Crystal & Case & Functional & Remark & F 1s binding energy (referenced to the vacuum level of the adsorbate-free surface, calibrated to one measured line) [eV] \\
\hline
amorphous HfO2 with 6.7 F per nm² & surface F atom (bonded to Hf; 1.8 Å below the adsorbate-free surface's top heavy atom) beside intact adsorbed H2S, coverage 0.84 per nm² & r²SCAN ΔSCF on r²SCAN+rVV10 geometries & its lab check passed, but had no case like this; one small patch, and a learned potential made the glass; the surface is metastable, as it has a lower form & 690.39 \\